{"formula": "AuAlS2", "sg": "R-3m", "case": "+2% biaxial strain in the (0001) plane, other dimensions held", "xc": "PBEsol", "strain energy [meV/atom]": 6.825, "mean in-plane stress (negative in compression) [GPa]": 2.765}
{"formula": "A15 trichromium silicide", "case": "-2.4% biaxial strain in the (001) plane", "xc": "PET-OMat-S (machine-learned potential)", "strain energy [meV/atom]": 22.41, "mean in-plane stress (negative in compression) [GPa]": -13.71}
{"formula": "orthorhombic Mo-Pt compound MoPt", "sg": "Pmma, orthorhombic", "case": "+1% uniaxial strain along [001]", "xc": "MEAM (force field)", "strain energy [meV/atom]": 1.138, "uniaxial tensile stress (negative in compression) [GPa]": 2.393}
{"formula": "1T-HfS2", "sg": "P-3m1", "case": "+4.5% shear strain between [1-100] and [11-20]", "xc": "r2SCAN+rVV10", "strain energy [meV/atom]": 8.778, "tangential stress [GPa]": 2.792}
{"formula": "monoclinic magnesium yttrium selenide MgY4Se7", "sg": "Cm, monoclinic", "case": "+3% uniaxial strain along [010]", "xc": "MACE-MPA-0 (machine-learned potential)", "strain energy [meV/atom]": 6.559, "uniaxial tensile stress (negative in compression) [GPa]": 2.711}
{"formula": "tetragonal Hf-Ir-Au compound Hf4IrAu", "sg": "P4/mmm, tetragonal", "case": "+3% uniaxial strain along [001]", "xc": "r2SCAN-L", "remark": "doubtful", "strain energy [meV/atom]": 5.459}
{"formula": "α-TeO2", "sg": "P41212", "case": "-1% biaxial strain in the (110) plane", "xc": "SevenNet-l3i5 (machine-learned potential)", "strain energy [meV/atom]": 1.016, "mean in-plane stress (negative in compression) [GPa]": -1.081}
{"formula": "tetragonal Ru-Rh-Sn compound Ru3RhSn8", "sg": "P422, tetragonal", "case": "-1% biaxial strain in the (100) plane", "xc": "MACE-MPA-0 (machine-learned potential)", "strain energy [meV/atom]": 2.750, "mean in-plane stress (negative in compression) [GPa]": -2.247}